Simulation summary

- magnesium germanium nitride (MgGeN2) in I-42d, No. 122, -2.4% equibiaxial strain in (110): r²SCAN lattice parameter along the a axis 4.666 Å, c 8.371 Å, D_calc 4.558 g cm⁻³, nearest-neighbor distance averaged over all atoms 1.902 Å, shortest Mg–neighbor distance in the first coordination shell 2.049 Å, longest Mg bond length in the first coordination shell 2.073 Å; vs measured: unstrained MgGeN2 (Pna21): density 4.41 g/cm³ (X-ray density, X-ray powder diffraction)